Q: What does r²SCAN+rVV10 give for Mg-doped anatase TiO$_2$ with 2 Mg substituting for Ti and 2 oxygen vacancies per 8 formula units (most stable configuration found, fully relaxed cell, P21 symmetry) (remark: not checked against measurements; the anatase cell is probably only metastable; the anatase cell is partly reconstructed)?
A: The ECN of Mg is 5.4, the maximum magnesium offset with respect to its site in the ideal structure is 1.22 Å and the maximum oxygen offset with respect to its site in the ideal structure is 1.39 Å.

Task: estimate the r²SCAN + T-matrix and Boltzmann transport result for Li on Be's site in wurtzite BeO (P63mc) (charge -1, no free-carrier scattering, averaged over directions) (remark: this method missed its lab check on dopants that give free carriers; the defect's scattering is probably a little low).
Answer: lattice heat conductivity for 1 × 10¹⁷ defects per cubic centimetre at room temperature 353 W/mK, lattice component of the thermal conductivity at room temperature with 1 × 10¹⁸ defects per cm³ 351 W/mK, κ$_L$ at room temperature with 1 × 10¹⁹ defects/cm³ 333 W/mK, phononic thermal conductivity at room temperature with 1 × 10²⁰ defects per cubic centimeter 234 W/mK and lattice part of the thermal conductivity at room temperature with 1 × 10²¹ defects per cm³ 102 W/mK

Q: What does r2SCAN meta-GGA give for Mg and Hf co-doped wurtzite GaN (25% and 25% of cation sites, respectively) (stress-free, Ga$_{24}$Mg$_{12}$Hf$_{12}$N$_{48}$ SQS supercell, one configuration) (remark: not checked against measurements)?
A: The longitudinal acoustic velocity along c (open circuit) is 5.86 km s⁻¹.

Q: What does HSE06-D3//r²SCAN+rVV10 give for PCl3 adsorbed on bare α-Al2O3(0001) (coverage 0.73 per nm², reacted: split into P (on O) and 3 × Cl (on Al), 3 P-Cl bonds opened) (remark: not checked against measurements; other products may be lower)?
A: The E$_{ads}$ for reactive adsorption from the gas phase (negative if exothermic) is -4.93 eV.

Q: What does r2SCAN meta-GGA give for Si/Ti-terminated FeB-type TiSi(001) with a flat, clean surface (cut with its top layer 1.13 Å above the next (Si/Ti) layer, primitive surface cell)?
A: The surface interlayer relaxation Δd$_{12}$/d$_0$ (negative for contraction) is -10.8 %.

Task: estimate the rev-vdW-DF2 result for the Si-terminated tetragonal MoSi$_2$(112) surface with one Si atom at 2.5 Å depth replaced by Ti.
Answer: vertical position of Ti above the clean surface's outermost atoms -2.42 Å, Ti off-centering distance 0.09 Å, shortest Ti–Si distance 2.60 Å, shortest Ti–Mo distance 2.64 Å, Ti Bader charge 1.14 e and maximum atomic displacement d$_{max}$ in the host 0.24 Å

Task: estimate the LAK on r²SCAN geometries result for a Zn atom (bonded to 3 O; to 4 O without the defect; 3.97 Å from the defect) at an O vacancy holding one H (charge +1; as H on metal; the missing O was bonded to 3 Ga; nearest metals Ga at 1.7 Å, Ga at 1.8 Å, Ga at 2.2 Å, Ga at 3.5 Å and Ga at 3.5 Å) in gallium zinc oxide (amorphous, 5 Ga per 1 Zn) (remark: such values missed their lab check; a learned potential made the glass).
Answer: ⁶⁷Zn NQCC (C_Q) 45.9 MHz

Q: What does HSE06 on r²SCAN geometries give for a Zn atom (bonded to 4 O; 2.49 Å from the defect) at an O vacancy holding two H (charge +2; as one H on metal and a hydroxyl; the missing O was bonded to 4 Zn; nearest metals Zn at 2.1 Å, Zn at 2.2 Å, Zn at 2.3 Å, Zn at 2.8 Å and Zn at 3.7 Å) in gallium zinc oxide (amorphous, 1 Ga per 5 Zn) (remark: such values missed their lab check; a learned potential made the glass)?
A: The ⁶⁷Zn NQCC (C_Q) is -16.0 MHz.